Simulation summary

When a neutral Ga vacancy in cubic Ti₃GaC in Pm3̄m (vs. pure elements, 40 atoms/cell) is calculated with DFT (r2SCAN), the formation energy is 4.01 eV.